Calculated properties

With DFT-r2SCAN, we obtain for cleavage through a sheet of Mg on Al sites in the (111) plane of Al (aluminum) (space group Fm-3m, cubic) (3.63 Mg atoms/nm² (1 per 4 primitive surface cells), charge-neutral supercell, cleaved between atomic layers 2.30 Å apart) a cohesive stress at a rigid separation of 2.2 Å of 2.31 GPa.